* monoclinic In2Ag2SiS6 in Cc: r²SCAN shear modulus 18 GPa, Young's modulus 46 GPa